First-principles data

At the r2SCAN+U level, Rh2O3(II)-type Fe2O3 (Pbcn) shows a magnetic moment of 0.00 μB per atom. Measurements on Fe2O3 (γ (maghemite)) find a saturation moment per atom of 0.478 μB (0 K).

According to r²SCAN, CuBeTiPN4 (I-4) has a heat of formation of -0.91 eV/atom.

According to r²SCAN, the (010) surface of AlPON2 (C2/c) has a surface energy γ of 1.37 J/m².

According to r²SCAN, Mn4Ni3Cu9 (P4/mmm) has a shear modulus of 58 GPa and an E of 155 GPa.

At the r²SCAN level, the (013) face of MnPdPt (Pnma) shows a surface energy γ of 1.68 J/m².

According to r2SCAN+DMFT at 600 K with a fixed double counting, paramagnetic, Ni4Pt3 (R3) has a DMFT spectral gap in the paramagnetic state of 0.0 eV, a largest single-axis instantaneous local moment from dynamical mean-field theory of 1.03 μ_B and a largest long-time local moment (z component, paramagnetic DMFT) of 0.30 μ_B.

According to HSE06, Mg3MoN4 (C2) has a calculated Eg of 2.52 eV.

According to r²SCAN, MoB4 (P63/mmc) has a mean atomic volume of 8.2 A^3/atom.

At the r²SCAN level, LaMoN3 (Pnma) (non-spin-polarized) shows a calculated Eg^dir of 1.10 eV.

At the r²SCAN level, ScBO3 (scandium orthoborate) (Cmcm) shows a mass density of 3.30 g cm⁻³, an energy above the convex hull of competing phases of 34 meV per atom and an E_coh of 6.99 eV/atom. As measured, ScBO3 (calcite, R-3c) has a density of 3.47 g/cm³ (X-ray).

At the r²SCAN level, Sr4O3 (P4mm) shows a calculated Eg of 0.00 eV.

According to HSEsol, caesium silver indium chloride double perovskite (Fm-3m) has a magnetic moment of 0.00 μB per atom.

At the DFT (HSE06) level, Zn2CoMnO4 (Pm) (start: HSE06) shows a HSE06 starting-point band gap for G0W0 of 1.22 eV.

According to r²SCAN, the (11-20) face of Cr2Ru3Al (P-3m1) has a work function of 4.73 eV.

According to r2SCAN+rVV10, Ag2ZnSiS4 (Pc) has a magnetic moment of 0.00 μB per atom.

At the r²SCAN level, Fe3AlC (R-3m) shows a shear modulus of 83 GPa and an E of 213 GPa.

According to r²SCAN, NaC2O2 (P21/c) has a magnetic moment of 0.00 μB per atom.

According to r²SCAN, ScMg2Si2 (P4/mbm) has a heat of formation of -0.21 eV/atom.

According to r2SCAN+rVV10, CaSn2 (Cmcm) has a mass density of 5.66 g cm⁻³, an energy above the convex hull of competing phases of 95 meV per atom, an E_coh of 3.49 eV/atom and a D(EF) of 0.55 per eV per atom.

According to r²SCAN, WFe3P2 (Pmn21) has a mass density of 9.88 g cm⁻³, an energy above the convex hull of competing phases of 42 meV per atom, an E_coh of 5.07 eV/atom and a D(EF) of 0.27 per eV per atom.

According to r2SCAN+rVV10, Sm2NiGeRu2O12 (P312) (remark: 4f moments left out) has a magnetic moment of 0.00 μB per atom.

At the r²SCAN level, Ta4Nb2Mn7 (R-3m) shows a heat of formation of -0.06 eV/atom.

According to r2SCAN+rVV10, BiTa2S7 (P-1) has a heat of formation of -0.84 eV/atom.

According to r²SCAN, V7CrGa4N4 (Pm) has a heat of formation of -0.81 eV/atom.

At the r2SCAN+U level, PtTiF4 (Pmma) shows a mean atomic volume of 16.7 A^3/atom.

At the HSE06 level, MgBeW2N4 (R3m) shows a calculated Eg of 0.35 eV.

At the r²SCAN level, the (111) face of InGe2As (I-42d) shows a surface energy γ of 0.64 J/m².

At the r²SCAN level, Eu3Dy2Si3 (Pnma) shows a heat of formation of -0.58 eV/atom.

According to r²SCAN, La3Si3Sb (Cmcm) has an energy above the convex hull of competing phases of 53 meV per atom, an E_coh of 4.98 eV/atom and a D(EF) of 0.43 per eV per atom.

At the r2SCAN+rVV10 level, Hf(CO3)2 (hafnium(IV) carbonate) (I-42d) shows a mass density of 4.23 g cm⁻³, an energy above the convex hull of competing phases of 105 meV per atom and an E_coh of 6.46 eV/atom.

According to r²SCAN, Zr2MoMn2Fe (Cmcm) has a magnetic moment of 0.00 μB per atom.

At the r2SCAN+U+rVV10 level, FeReF7 (C2221) shows a mean atomic volume of 12.4 A^3/atom.